Simulation summary

Q: What does mTASK give for a V_As[0] center (next to 3 Ga and 1 In) in triclinic In2Ga4P3As3 in P1, No. 1 (24-atom host supercell)?
A: The calculated gap between filled and empty levels is 0.000 eV.

Task: estimate the PBEsol result for an Au_Si center in stannite Cu2ZnSiTe4 (1 in every 4 substituted).
Answer: calculated gap between filled and empty levels 0.000 eV

Q: What does HSE06+D3(BJ) give for a Cd_Bi center in tetradymite-type Bi2Te2Se in R-3m, No. 166 (1 in every 14 substituted)?
A: The calculated gap between filled and empty levels is 0.000 eV.

Task: estimate the r2SCANh result for a Sn_P center in monoclinic CsNaCuP in P2_1/m, No. 11 (1 in every 8 substituted).
Answer: calculated gap between filled and empty levels 0.636 eV, net spin moment of the cell 1 μB and largest spin moment on one atom 0.149 μB

Q: What does optB88-vdW give for a Pb_Ag center in rhombohedral AgInSe2 in R-3m, No. 166 (1 in every 7 substituted)?
A: The calculated gap between filled and empty levels is 0.000 eV.

Q: What does PBEsol give for a Sb_P center (site 2 of 2) in triclinic Al3NPAs in P1, No. 1 (1 in every 8 substituted)?
A: The calculated gap between filled and empty levels is 0.000 eV.

Q: What does HSE06 give for a Pb_Sn center (site 1 of 5) in triclinic Sn5Ge5Si6 in P1, No. 1 (1 in every 10 substituted)?
A: The calculated gap between filled and empty levels is 0.150 eV.

Q: What does PBEsol give for an As_i[0] center in rhombohedral In3AlAs4 in R3m, No. 160 (48-atom host supercell) (remark: doubtful: it relaxed to a cell whose proportions differ from the given one's by over 8%)?
A: The calculated gap between filled and empty levels is 0.000 eV.

Task: estimate the B1WC result for a Cl_O center (site 2 of 2) in rhombohedral Y3VO6 in R-3, No. 148 (1 in every 24 substituted).
Answer: calculated gap between filled and empty levels 1.003 eV, net spin moment of the cell 9 μB and largest spin moment on one atom 2.543 μB

Task: estimate the r2SCAN result for a V_P[0] center (site 4 of 5) in triclinic TaNb3P4 in P1, No. 1 (32-atom host supercell).
Answer: calculated gap between filled and empty levels 0.000 eV

Q: What does LAK give for Re substituting for Sn in rock-salt SnTe in Fm-3m (1 in 16)?
A: The calculated gap between filled and empty levels is 0.000 eV.

Task: estimate the HSE06 result for Ga7P2AsSb4 in R3m.
Answer: calculated gap between filled and empty levels 0.039 eV

Q: What does HISS give for a P_O center (next to 1 Ni and 2 W) in wolframite NiWO4 (1 in every 16 substituted) (remark: not the ground state)?
A: The calculated gap between filled and empty levels is 1.916 eV, the net spin moment of the cell is 7 μB and the largest spin moment on one atom is 1.769 μB.

Task: estimate the vdW-DF3-opt2 result for a Cd_i[0] center in orthorhombic Pb5CdS3Se3 in Pmm2, No. 25 (24-atom host supercell).
Answer: calculated gap between filled and empty levels 0.000 eV

Task: estimate the vdW-DF3-opt1 result for a V_In[0] center (site 3 of 3) in monoclinic In5GaSb6 in P2, No. 3 (24-atom host supercell).
Answer: calculated gap between filled and empty levels 0.000 eV

Q: What does rev-vdW-DF2+U give for trigonal Hg3Zn5S5Se3 in P3m1, No. 156?
A: The calculated gap between filled and empty levels is 0.000 eV.